HSE06 run on CsCrP2TeS6 [C2] finished: calculated energy band gap = 2.64 eV